We ran LAK on r2SCAN geometries on an O atom (neighbours Zn at 2.16 Å (which has 5 O), In at 2.18 Å (5 O), In at 2.20 Å (5 O), In at 2.26 Å (5 O); 2.82 Å from the defect) at an O vacancy (charge +1; the missing O was bonded to 4 In; nearest metals In at 2.2 Å, In at 2.3 Å, In at 2.4 Å, In at 2.5 Å and In at 3.2 Å) in amorphous oxide with a metal composition of In:Ga:Zn = 4:2:3 (remark: not checked against measurements; a learned potential made the glass; it may ionize in a larger cell; this form is never the stable one in HSE06) and found that its isotropic component of the ¹⁷O hyperfine tensor is -78.0 MHz, its smallest-magnitude principal value of the ¹⁷O hyperfine tensor is -71.0 MHz, its principal value of A(¹⁷O) with the second-largest magnitude is -71.0 MHz and its principal value of A(¹⁷O) with the largest magnitude is -91.0 MHz. We ran G0W0@r2SCAN + r2SCAN relaxation energies on B on O's site in HfZrO4 (space group P21) (an ordered alloy, on the 2a site with 2 Zr + 1 Hf + 1 O neighbours at a mean 2.21 Å) (remark: a charge may not be stable; the host's gap may be too narrow; not converged with the cell's size; not checked against measurements) and found that its trap level E<sub>t</sub> − E<sub>v</sub> (2+/+) is 3.75 eV and its trap level E<sub>t</sub> − E<sub>v</sub> (0/-) is 4.08 eV. When an O atom (bonded to 2 In and 3 Zn at 2.11 to 2.25 Å) in non-crystalline In-Zn oxide of metal composition In:Zn = 1:2 (defect-free, quenched sample 1) is calculated with HSE06 on r2SCAN geometries (remark: such values missed their lab check; a learned potential made the glass), the ¹⁷O quadrupolar coupling constant C_Q is 2.61 MHz. When the reaction O-[C2H6ClSi]* + Hf(NMe2)4 → O-Hf(NMe2)3* + [C2H6ClSi]NMe2 (Hf(NMe2)4 = tetrakis(dimethylamido)hafnium) at a full inhibitor layer of dichlorodimethylsilane (bound by SiMe2Cl2 + H* → SiC2H6Cl* + HCl; 2.8 per nm²) on a-SiO<sub>2</sub> (4.1 OH/nm²) (1.45 nm² cell) is calculated with r2SCAN+rVV10 (remark: an unconfirmed saddle; one patch of a glass that a learned potential made; the slab has a lower form), the reacting Si-N distance at the transition state is 2.85 Å, the reacting Hf-O distance at the transition state is 2.96 Å, the reacting Si-O distance at the transition state is 1.75 Å and the reacting Hf-N distance at the transition state is 2.09 Å. We ran PBEsol on r2SCAN geometries on interstitial Ga in a-SiCN:H with 21 at.% H (charge 0, mean over cells) (remark: not checked against measurements; the glass is a bond-switching model; charge or spin leaves the guest in some cells; the guest binds to a flaw of the glass in some cells) and found that its ΔE‡ for 10 Å migration from the lowest-energy site is 3.23 eV. We ran PBEsol ΔSCF on r2SCAN+rVV10 geometries on a C atom (bonded to 3 H and C; one of 6 alike) of gaseous tris(acetylacetonato)aluminium (Al(acac)3) (isolated molecule) (remark: its lab check passed, but lacked some of these elements) and found that its C 1s XPS binding energy on the vacuum scale with single-line experimental calibration is 290.45 eV and its C 1s XPS peak shift in binding energy, referenced to C with 4 bonded H neighbours in CH<sub>4</sub> vapour is -0.39 eV. We ran r2SCAN+rVV10 on the reaction CH3* + H* → CH4(g) (recombinative desorption) at two neighbouring top atoms (Ga-CH3 and Ga-H) on biaxially strained (+1.5%) GaN(0001) with H termination outside the reaction site (H on three top atoms in four, 1.08 nm² cell) (remark: not checked against measurements) and found that its reaction energy to the separated products is 2.09 eV, its surface reaction energy excluding product desorption is 1.95 eV and its desorption energy of the gaseous product is 0.15 eV. We ran r2SCAN ΔSCF on r2SCAN+rVV10 geometries on a surface Mo atom (bonded to 2 O and 10 Mo, and to O and C of the adsorbate; 1.0 Å below the adsorbate-free surface's top heavy atom) beside intact adsorbed Mo(CO)6 on half-monolayer (2×1) phase of O in triply coordinated sites on Mo(110) (coverage 0.89 per nm²) (remark: its lab check passed, but had no case like this; at best metastable, as a reacted form is lower) and found that its Fermi-referenced Mo 3d5/2 XPS binding energy calibrated to a single measured peak is 228.39 eV, its Mo 3d5/2 relative binding energy (substrate line set to zero) is 0.49 eV, its ΔBE_initial(Mo 3d5/2) vs. substrate peak is 0.56 eV and its Mo 3d5/2 XPS shift due to final-state effects, measured from the substrate's own peak is -0.07 eV.